DFT results

L12 TiAl3 in Pm-3m, Cd substituting for Ti, 11.1% Cd | r²SCAN | electronic density of states near the Fermi level (within about 0.4 eV): 0.462 states/eV per atom